Relaxed structures from a DFT study of these cases:
- C on Si's site with added H near the interface of pseudomorphic Si0.75Ge0.25 on Si(001)
- C on Si's site near the interface of pseudomorphic Si0.75Ge0.25 on Si(001)

They can include metastable forms and reference structures, such as a clean host or a free molecule. Learned potentials proposed many of the starting structures, and made any amorphous part.

A periodic cell (CGe30HSi209, charge -1), relaxed in HSE06:
241
Lattice="12.174 0 0 0 12.174 0 0 0 32.9198" pbc="T T T"
Si 7.904 0.598 0.678
Si 11.553 1.854 0.684
Si 3.028 3.029 0.705
Si 6.67 4.286 0.681
Ge 10.334 5.472 0.707
Si 1.819 6.681 0.702
Si 5.457 7.922 0.698
Ge 9.11 9.133 0.706
Ge 0.619 10.306 0.685
Si 4.259 11.562 0.709
Si 6.104 6.11 2.049
Ge 0.01 0.028 2.084
Si 3.658 1.215 2.076
Ge 7.308 2.444 2.078
Si 10.968 3.633 2.102
Si 2.404 4.849 2.057
Si 9.75 7.31 2.115
Si 1.229 8.478 2.105
Si 4.853 9.738 2.082
Si 8.467 10.981 2.082
Ge 4.249 5.498 3.438
Si 7.911 6.713 3.433
Si 1.866 0.611 3.466
Si 5.469 1.797 3.46
Si 9.166 3.03 3.476
Si 0.604 4.276 3.459
Si 11.582 7.894 3.475
Si 3.039 9.137 3.466
Si 6.668 10.356 3.457
Ge 10.305 11.57 3.496
Si 6.095 0.007 4.841
Si 3.618 7.325 4.844
Si 7.303 8.522 4.787
Si 10.983 9.712 4.829
Si 2.475 10.978 4.827
Si 9.728 1.249 4.898
Ge 1.22 2.437 4.872
Ge 4.877 3.629 4.88
Ge 8.541 4.883 4.854
Si 0.014 6.081 4.858
Si 7.896 0.647 6.227
Si 1.833 6.686 6.23
Ge 5.492 7.895 6.208
Ge 9.145 9.083 6.205
Ge 0.63 10.372 6.229
Si 4.271 11.623 6.207
Si 11.547 1.827 6.277
Si 3.041 3.054 6.294
Si 6.719 4.258 6.268
Si 10.395 5.468 6.255
Si 3.674 1.232 7.631
Si 7.321 2.447 7.627
Si 10.979 3.655 7.643
Si 2.446 4.885 7.633
Si 6.1 6.063 7.628
Si 9.741 7.253 7.624
Si 1.227 8.504 7.592
Ge 4.901 9.798 7.612
Ge 8.559 10.985 7.62
Si 0.019 0.034 7.657
Si 1.856 0.636 9.007
Si 5.497 1.865 8.991
Si 9.15 3.033 9
Si 0.632 4.272 9.011
Si 4.285 5.459 8.992
Si 7.925 6.655 8.98
Ge 11.574 7.922 9.014
Ge 3.025 9.151 9.015
Si 6.736 10.37 9.016
Si 10.396 11.583 9.039
Ge 6.151 0.046 10.399
Si 9.755 1.223 10.384
Si 1.276 2.463 10.373
Si 4.899 3.666 10.385
Si 8.522 4.849 10.354
Si 0.052 6.082 10.398
Ge 3.687 7.276 10.427
Ge 7.346 8.513 10.387
Si 10.978 9.771 10.427
Si 2.407 10.995 10.397
Si 7.985 0.649 11.823
Ge 11.613 1.806 11.767
Si 3.076 3.084 11.755
Si 6.733 4.262 11.752
Ge 10.346 5.521 11.751
Si 1.833 6.681 11.81
Si 5.536 7.879 11.81
Si 9.165 9.17 11.799
Si 0.633 10.35 11.787
Ge 4.262 11.583 11.787
Si 3.652 1.277 13.133
Si 1.269 8.534 13.143
Si 7.365 2.487 13.164
Ge 10.987 3.676 13.201
Si 2.477 4.875 13.167
Si 6.157 6.061 13.155
Si 9.733 7.351 13.166
Ge 4.934 9.713 13.216
Si 8.564 10.98 13.18
Si 0.04 12.142 13.183
Si 1.878 0.612 14.493
Ge 5.506 1.845 14.54
Si 4.327 5.477 14.501
Ge 11.587 7.957 14.544
Si 10.385 11.554 14.549
Si 9.133 3.12 14.593
Si 0.672 4.281 14.555
Si 7.946 6.714 14.557
Si 3.057 9.115 14.562
Si 6.793 10.347 14.606
Ge 9.742 1.232 15.925
Ge 1.251 2.422 15.93
Si 4.894 3.697 15.934
Si 3.728 7.284 15.871
Si 2.477 10.988 15.864
Si 6.111 12.16 15.937
Si 8.569 4.949 15.988
Ge 0.055 6.094 15.981
Si 7.401 8.51 15.981
Si 10.988 9.779 15.973
Si 0.696 10.392 17.233
Si 7.902 0.599 17.316
Si 11.578 1.82 17.335
Si 3.085 3.081 17.318
Si 6.717 4.288 17.297
Si 1.954 6.74 17.27
Si 5.514 7.929 17.273
Si 4.272 11.566 17.275
Si 10.375 5.552 17.423
Si 9.232 9.087 17.401
Si 1.422 8.607 18.484
Si 3.662 1.224 18.642
Si 4.923 9.759 18.643
Si 7.301 2.439 18.653
Si 10.948 3.648 18.669
Si 2.421 4.908 18.66
Si 6.077 6.1 18.654
Si 8.553 10.952 18.659
Si 0.02 12.143 18.652
Si 9.835 7.336 18.948
H 12.013 8.059 19.677
Si 1.816 0.652 20.003
Si 5.473 1.827 20.014
Si 9.131 2.992 20.024
Si 0.541 4.397 20.017
Si 4.243 5.5 20.018
Si 3.09 9.177 19.95
Si 6.735 10.344 20.01
Si 10.398 11.422 20.015
Si 7.88 6.671 20.051
C 11.136 7.769 20.327
Si 1.169 2.508 21.343
Si 11.921 6.279 21.297
Si 3.587 7.338 21.345
Si 10.874 9.434 21.296
Si 2.402 10.957 21.338
Si 9.747 1.122 21.353
Si 4.834 3.655 21.364
Si 8.472 4.817 21.389
Si 7.245 8.499 21.393
Si 6.073 12.159 21.362
Si 1.692 6.742 22.631
Si 0.536 10.25 22.625
Si 7.898 0.584 22.721
Si 11.543 1.812 22.706
Si 2.998 3.054 22.712
Si 6.646 4.237 22.74
Si 10.277 5.459 22.745
Si 5.405 7.907 22.729
Si 9.069 9.091 22.748
Si 4.223 11.561 22.709
Si 2.35 4.905 24.013
Si 12.133 12.111 24.008
Si 3.614 1.215 24.064
Si 7.275 2.41 24.083
Si 10.921 3.63 24.077
Si 6.04 6.082 24.081
Si 9.675 7.276 24.114
Si 1.184 8.52 24.076
Si 4.829 9.741 24.083
Si 8.491 10.938 24.088
Si 1.779 0.573 25.396
Si 5.439 1.811 25.433
Si 9.096 3.03 25.442
Si 0.573 4.256 25.422
Si 4.189 5.483 25.404
Si 11.527 7.902 25.436
Si 3.006 9.128 25.439
Si 6.659 10.337 25.443
Si 10.326 11.553 25.426
Si 7.856 6.679 25.466
Si 9.716 1.204 26.795
Si 1.185 2.414 26.765
Si 4.821 3.652 26.77
Si 8.483 4.851 26.808
Si 12.141 6.077 26.796
Si 3.617 7.299 26.791
Si 7.268 8.516 26.81
Si 10.929 9.73 26.797
Si 2.402 10.954 26.794
Si 6.052 12.165 26.8
Si 3.01 3.027 28.138
Si 7.884 0.599 28.154
Si 11.543 1.823 28.151
Si 6.647 4.247 28.151
Si 10.316 5.467 28.158
Si 1.797 6.689 28.154
Si 5.442 7.901 28.158
Si 9.103 9.127 28.16
Si 0.583 10.342 28.156
Si 4.228 11.559 28.16
Si 12.158 -0.001 29.515
Si 3.629 1.217 29.519
Si 7.271 2.425 29.515
Si 10.936 3.647 29.523
Si 2.413 4.859 29.506
Si 6.054 6.075 29.517
Si 9.712 7.296 29.515
Si 1.199 8.519 29.517
Si 4.845 9.729 29.514
Si 8.499 10.955 29.523
Si 1.809 0.606 30.883
Si 5.453 1.82 30.89
Si 9.102 3.035 30.875
Si 0.598 4.259 30.879
Si 4.232 5.469 30.884
Si 7.881 6.69 30.871
Si 11.544 7.903 30.867
Si 3.031 9.119 30.882
Si 6.67 10.344 30.877
Si 10.333 11.572 30.874
Si 9.728 1.218 32.248
Si 1.208 2.436 32.246
Si 8.482 4.863 32.226
Si 0.009 6.094 32.235
Si 7.26 8.511 32.232
Si 10.941 9.734 32.21
Si 2.461 10.959 32.232
Si 6.072 12.167 32.25
Si 4.844 3.649 32.254
Si 3.635 7.297 32.256
